Within r2SCAN+rVV10, a shorted capacitor of polar (Pca21) Hf0.5Zr0.5O2 (001) between O-ended IrO2(100) electrodes (8 cation planes thick, ordered alloy, rutile IrO2 strained to fit the film, abrupt single-domain model, polarization counted from cubic fluorite, with 1/2 O added and 1/2 H added for each outermost cation at its top interface, polarized away from the top interface, planes counted from the interface that the polarization points away from) (remark: not checked against measurements) is found to have a layer-projected DOS at the Fermi energy, cation layer 7 of 0.0029 per eV per cation and a layer-projected DOS at the Fermi energy, cation layer 8 of 0.048 per eV per cation.
a short-circuited Mo(110)/wurtzite Al₀.₆₇Sc₀.₃₃N(0001)/Mo(110) capacitor (8 cation planes thick, ordered alloy with zigzag chains of the rarer cation, bcc Mo strained to fit the film, abrupt single-domain model, polarized from bottom to top, with one N vacancy in the layer of cation plane 6 from the bottom, one per 83 Å², neutral cell, planes counted from the interface that the polarization points away from) was studied in r2SCAN+rVV10 (remark: not checked against measurements), where its layer-projected DOS at the Fermi energy, cation layer 7 equals 0.013 per eV per cation and its layer-projected DOS at the Fermi energy, cation layer 8 equals 0.060 per eV per cation.